We ran DFT (r2SCAN) on Li2PtAl3O6 in No. 166 and found that its bandwidth of hyperbolic dispersion is 1.17 eV, its chroma C* is 6, its L* value is 42, its a* (+ red, − green) is 0.00, its CIELAB b* is -6 and its smallest principal plasma frequency ħω_p is 0.00 eV.